Computed values

r2SCAN+rVV10 shifted to the HSE06 gap predicts that InTe2Y (#12) has a theoretical onset above band gap of 0.68 eV, an onset of direct absorption at 10 per μm of 2.13 eV, a direct absorption at 589 nm of 9.4 per μm and an efficiency of an ideal solar cell 0.5 μm thick by direct absorption of 20.1 %.